When Si on the Ga site complexed with Mg on the Ga site (SiGa–MgGa) in β-gallia (charge +1, spin 1/2, on the Ga site with 4 O at a mean 1.84 Å and the Ga site with 6 O at a mean 2.00 Å, about C1 symmetry, nucleus: Mg with 6 O at 2.00 to 2.14 Å, part of the defect, 2.14 Å from the atom with the most spin) is calculated with DD-PBE0 on HSE06 geometries (remark: the isotropic part lacks core polarization), the A<sub>iso</sub>(²⁵Mg) is 1.71 MHz and the ²⁵Mg axial hyperfine parameter b (A∥ = a + 2b) is -0.27 MHz.
We ran r2SCAN on HSE06 geometries on Si on the Al site complexed with Mg on the Al site (SiAl–MgAl) in α-aluminium oxide in R-3c (charge +1, spin 1/2, about C1 symmetry, nucleus: Mg with 6 O at 1.93 to 2.33 Å, part of the defect, 2.33 Å from the atom with the most spin) (remark: the isotropic part lacks core polarization) and found that its A<sub>iso</sub>(²⁵Mg) is 1.94 MHz and its ²⁵Mg axial hyperfine parameter b (A∥ = a + 2b) is -0.32 MHz.